Simulation summary

Within r²SCAN, intermetallic V₅Ir₄Pt in P4/mmm is found to have a states at the Fermi level of 0.96 per eV per atom. Ca3Sb2F in Pnma was studied in r2SCAN+rVV10, where its states at the Fermi level equals 0.15 per eV per atom. Within r²SCAN, intermetallic Zr₂Mo in Cmcm is found to have a states at the Fermi level of 1.02 per eV per atom. NiPtP (nickel platinum phosphide) in Pmn2₁ was studied in r²SCAN, where its states at the Fermi level equals 0.37 per eV per atom.